compound, system, method, remark, result
"HfCl4 + CH3 → HfCl3 + CH3Cl (abstraction, gas phase)", -, ωB97M-V//ωB97X-D3(BJ), -, "κ_Eckart (highest TS, 100 °C) 1; κ_Eckart (highest TS, 200 °C) 1; κ_Eckart (highest TS, 300 °C) 1; κ_Eckart (highest TS, 400 °C) 1"
wurtzite Al0.83Sc0.17N doped with 4.17% In on the cation sites, "zero stress, single Al38Sc8In2N48 SQS, homogeneous polarization switching via the nonpolar h-BN-like phase", r2SCAN+rVV10, this method missed its lab check; real films switch at far lower fields, "ideal coercive field from the steepest point of the switching energy profile, forward 23.4 MV/cm; intrinsic coercive field from max. dE/dP along the path, backward switching 23.4 MV/cm"
"bare, unpassivated (110) RuAl", "surface Ru atom (bonded to 6 Al and 4 Ru, and to O and C of the adsorbate; 0.1 Å above the adsorbate-free surface's top heavy atom) beside reacted Co(CO)3(NO) (split into C2CoNO3 (on Al and Ru) and CO (on Ru)), coverage = 1.00/nm2", r2SCAN on r2SCAN+rVV10 geometries, other products may be lower, Q_Bader of Ru (ground state) -1.43 e; q_Bader(Ru) with the core hole (hole charge included) -1.31 e
clean α-Al2O3(0001), "surface Al atom (bonded to 3 O, and to Cl of the adsorbate; 0.3 Å above the adsorbate-free surface's top heavy atom) beside intact adsorbed SiHCl3, coverage = 0.73/nm2", PBEsol ΔSCF on r2SCAN+rVV10 geometries, "its lab check passed, but had no case like this; its calibration, in a metal, may not carry over; at best metastable, as a reacted form is lower; a bond of the surface opens", BE(Al 2p3/2) relative to E_vac of the surface prior to adsorption (single-line experimental calibration) 78.40 eV